Simulation summary

Q: What does PET-OMAD-S (machine-learned potential) give for Ca<sub>6</sub>PSbCl<sub>6</sub> (#123)?
A: The E<sub>form</sub> is -1.98 eV per atom.

Task: estimate the rSCAN result for ordered Sn<sub>0.5</sub>Si<sub>0.125</sub>Ge<sub>0.375</sub> (#156) (remark: doubtful: it includes the strain energy of another functional's geometry).
Answer: E<sub>form</sub> 0.07 eV per atom

Q: What does MACE-MPA-0 (machine-learned potential) give for Au<sub>4</sub>C<sub>3</sub> (#166) (remark: doubtful: it includes the strain energy of another functional's geometry)?
A: The E<sub>form</sub> is 1.61 eV per atom.

Task: estimate the DFT-PBEsol result for BaCaO₆Zr₂ (P4/mmm).
Answer: E<sub>form</sub> -3.32 eV per atom

Task: estimate the DFT (LDA) result for TiTaCN (#123).
Answer: E<sub>form</sub> -1.31 eV per atom

Task: estimate the DFT (LDA) result for SnHfO<sub>2</sub> (#150) (remark: doubtful: it includes the strain energy of another functional's geometry).
Answer: E<sub>form</sub> -1.87 eV per atom

Task: estimate the RPBE result for BAlN<sub>2</sub> (#8).
Answer: E<sub>form</sub> -0.82 eV per atom

Task: estimate the DFT (LDA) result for Al<sub>2</sub>Ga<sub>2</sub>As<sub>3</sub>Sb (#6).
Answer: E<sub>form</sub> -0.34 eV per atom